DFT (PBEsol) predicts that FeNi2Pt (P4/mmm) has a lowest principal resistivity ρ_min at 300 K (phonon scattering only) of 3.06 μΩ·cm, an average phonon-limited current spin polarization of 90 %, a magnitude of the average transport spin polarization (electron–phonon scattering only) of 90 % and a largest phonon-limited transport spin polarisation along any direction of 90 %. r2SCAN meta-GGA gives Zr5Si4O2S4 (I4mm) (spin-orbit: if heavy) a lowest principal resistivity ρ_min at 300 K (phonon scattering only) of 26.43 μΩ·cm, a ratio of the largest to the smallest principal resistivity of 179.13, a phonon-limited resistivity at 77 K from the Ziman formula (r2SCAN, including any spin-orbit correction) of 3.30 μΩ·cm, a phonon-limited TCR at 300 K (r2SCAN, including any SOC correction) of 0.414 % per K, an electron transport relaxation time τ_tr at 300 K (Drude model, r2SCAN, incl. any SOC correction) of 21.1 fs and an ω_p (r2SCAN + SOC correction, if any) of 2.42 eV. DFT (PBEsol) gives Y2GaAl5 (Amm2) a lowest principal resistivity ρ_min at 300 K (phonon scattering only) of 11.94 μΩ·cm, a ratio of the largest to the smallest principal resistivity of 2.47, a ρ_ph(77 K) from Ziman's resistivity formula of 2.42 μΩ·cm, a phonon-limited temperature coefficient of resistivity α (300 K) of 0.381 % per K, a Drude relaxation time at 300 K of 14.4 fs and a plasma frequency (PBEsol) of 4.23 eV. DFT (PBEsol) gives MgNi3B2 (P6222) a lowest principal resistivity ρ_min at 300 K (phonon scattering only) of 25.42 μΩ·cm, a ratio of the largest to the smallest principal resistivity of 1.89, a ρ_ph(77 K) from Ziman's resistivity formula of 3.64 μΩ·cm, a phonon-limited temperature coefficient of resistivity α (300 K) of 0.435 % per K, a Drude relaxation time at 300 K of 44.8 fs and a plasma frequency (PBEsol) of 1.72 eV.